Si2N2O, recoiling N atom, sinoite structure, axes c < b < a, bonded to 3 Si, 200-atom cell at 0 K, kicked along [-0.36 -1 0.1], 69° from pointing at a bonded neighbour, on a line that passes 0.2 Å from the O atom 4.1 Å ahead, one trajectory after a recoil of 17.2 eV by r²SCAN molecular dynamics → kinetic energy of the struck atom (at 25.71 fs) 2.10 eV, kinetic energy of the struck atom (at 40.55 fs) 0.45 eV, kinetic energy of the struck atom (at 60.74 fs) 0.10 eV, kinetic energy of the struck atom (at 88.81 fs) 0.25 eV, kinetic energy of the struck atom (at 130.91 fs) 0.46 eV, kinetic energy of the struck atom (at 195.95 fs) 0.37 eV
GaP (gallium phosphide) (F-43m), knocked-on phosphorus atom, E_PKA = 39.1 eV, one run, T = 0 K, 144 atoms, CN = 4 (Ga), initial velocity along [0.32 -0.48 1], 26° off the PKA→bonded neighbor vector, impact parameter b = 1.0 Å to Ga 2.1 Å ahead by r²SCAN molecular dynamics (remark: may be off, as a trajectory didn't conserve energy well) → kinetic energy of the struck atom (at 433.76 fs) 0.09 eV, kinetic energy of the struck atom (at 653.52 fs) 0.35 eV, kinetic energy of the struck atom (at 976.95 fs) 0.05 eV, kinetic energy of the struck atom (at 1467.4 fs) 0.04 eV